Calculated properties

formula  case  method  remark  result
a Ge dangling bond (backed by two O and one Ge) with added Cl near the interface of GeO2 on Ge(001) (model 2)  1.2 Å into the amorphous GeO2 from interface 1  r²SCAN  one site in one model; the site was built around H, so may be tight; a lower structure may be missing; not checked against measurements  passivation reaction energy (negative if exothermic) exchanging atoms with Cl2 molecules (Fermi level at mid-gap of Ge) -1.95 eV; passivation reaction energy (negative if exothermic) from HCl, releasing 1/2 H2 (Fermi level at mid-gap of Ge) -0.98 eV
a regular As-As bond with added Cl near the interface of Al2O3 on As-terminated In0.5Ga0.5As(001)  1.2 Å into the In0.5Ga0.5As from interface 1, the upper As-terminated (001) face of In0.5Ga0.5As against Al2O3  r²SCAN  one site in one model; the passivant doesn't stay bonded at the defect; includes a wider rearrangement of the stack; not checked against measurements  passivation reaction energy (negative if exothermic) exchanging atoms with Cl2 molecules (Fermi level at mid-gap of In0.5Ga0.5As) -1.97 eV; passivation reaction energy (negative if exothermic) from HCl, releasing 1/2 H2 (Fermi level at mid-gap of In0.5Ga0.5As) -1.00 eV